Simulation summary

Q: What does r2SCAN meta-GGA give for TaO (space group P4/nmm) (+2.4% uniaxial strain along [001], other dimensions held)?
A: The mean NN distance is 2.187 Å, the min. Ta–1NN distance is 2.187 Å and the largest Ta–ligand distance in the first coordination shell is 2.506 Å.